Task: estimate the GGA-PBE result for Mo2TiSi6 in C222, No. 21 (under +1.5% shear between [010] and [001]).
Answer: D(E) averaged from about 0.2 eV below to about 0.2 eV above E_F 0.385 states/eV per atom

Q: What does PW91 give for WGeSi in Cm, No. 8?
A: The D(E) averaged from about 0.2 eV below to about 0.2 eV above E_F is 0.144 states/eV per atom.

Q: What does GGA-PBEsol give for an ultrathin sheet of ZrHfSe2Te2 (remark: doubtful)?
A: The D(E) averaged from about 0.2 eV below to about 0.2 eV above E_F is 0.144 states/eV per atom.

Q: What does optB88-vdW give for FeCo in Amm2, No. 38?
A: The D(E) averaged from about 0.2 eV below to about 0.2 eV above E_F is 0.948 states/eV per atom, the near-E_F spin polarization is -63.05 % and the maximum site-projected spin moment is 2.617 μ_B.
Measurements on FeCo (ordered CsCl type, Pm-3m) find an ordered moment of 3.05 μB (for Fe, approximate).